B3GaMo2W [Cmcm]
functional: DFT (r2SCAN)
bulk modulus: 279 GPa

FGa2H2NO8Sr6 [C2], (001) surface
functional: DFT (r2SCAN)
surface energy: 0.9 J/m²

B6FeNi12Re2Rh8 [Fm-3m]
functional: DFT (r2SCAN)
largest atomic moment: 3.38 μB
magnetisation: 0.32 T
size of the spin polarisation at Fermi level: 67 %
lead of parallel spins over the best other order: 19 meV per magnetic atom

K3Mo4O12 [R-3]
functional: r²SCAN+U
mean surface energy of the equilibrium shape: 0.31 J/m²
share of the equilibrium shape on its main form of face: 78 %
flatness of the equilibrium shape: 1

Sc4Hf3Zr2C6N2HF [R3m]
functional: DFT (r2SCAN)
mean surface energy of the equilibrium shape: 0.62 J/m²
share of the equilibrium shape on its main form of face: 73 %
flatness of the equilibrium shape: 6.34
elongation of the equilibrium shape: 1
sphericity of the equilibrium shape: 0.52
formation energy of a 5 nm particle: -1.330 eV per atom

LiAl2VN4 [I-42m], (110) surface
functional: DFT (r2SCAN)
ionization potential: 6.8 eV

Cs2RbPd3In5 [P-3m1]
functional: r²SCAN+rVV10
energy of formation: -0.4 eV per atom

RbKHfO2(O2) [Pca21]
functional: DFT (r2SCAN)
shear modulus: 17 GPa
Young's modulus: 44 GPa

La5O13Si3 [P6_3/m]
functional: hybrid DFT (HSE06)
theoretical least direct gap: 0.84 eV

Nd2SSe2 [Pnma]
functional: r²SCAN+rVV10
bulk modulus: 70 GPa

Cu27Se16 [P2]
functional: DFT (r2SCAN)
volume: 17 Å³ per atom

GeNi [P6_3/mmc]
functional: DFT (r2SCAN)
density: 7.92 g/cm³
cohesive energy: 4.49 eV/atom
states at Fermi level: 0.44 per eV per atom